Calculated properties

amorphous WO3 with 4.1 OH per nm² (a model of tungsten's native oxide) versus amorphous SiO2 with 4.1 OH per nm², initial uptake of Mo(C6H6)2 with no inhibitor, precursor at 10 Pa by transition-state theory on optB88-vdW//r2SCAN+rVV10 (no better than guessing on published processes) (remark: r2SCAN+rVV10 missed its lab check on sticking probabilities; first steps on ideal surfaces, not a film's selectivity; one patch of a glass that a learned potential made; the limits are for a further step that takes 1 s or no time; the slab has a lower form; this approach missed its lab check on selectivity; uptake on SiO2 may be too low; uptake on oxidised W is rough) -> lower limit of log10 of the uptake rate on oxidized W over that on SiO$_2$ at 150 °C 0.0, lower limit of log10 of the uptake rate on oxidized W over that on SiO$_2$ at 250 °C 0.2, lower limit of log10 of the uptake rate on oxidized W over that on SiO$_2$ at 350 °C 0.2, log10(r$_{ox}$-W/r_SiO$_2$) upper bound (150 °C) 3.4, log10(r$_{ox}$-W/r_SiO$_2$) upper bound (250 °C) 5.9, log10(r$_{ox}$-W/r_SiO$_2$) upper bound (350 °C) 7.3